Simulation summary

compound & space group & case & functional & remark & result \\
\hline
rhombohedral Bi & R-3m & (0001) surface, 7.7 Å film & DFT (PBE) & doubtful: the k-mesh, or the interpolation on it, may be too coarse & density of states within about 0.2 eV of the Fermi level 0.115 states/eV per atom \\
BiSbTe$_{3}$ & R3m, rhombohedral & - & PET-MAD-S 1.6+D3(BJ) (machine-learned potential) & - & volume 34 Å³/atom \\